DFT results

crystal & symmetry & system & theory & reflectance at 1042 nm [%] & plasmonic quality −ε1/ε2 at 1042 nm & lightness L* & redness a* & yellowness b* & chroma C* \\
\hline
SrSbSeF & C2/m & wavelength: 1042, thickness: 10 & r²SCAN & 61 & 0.13 & 68 & 18 & 10 & 21 \\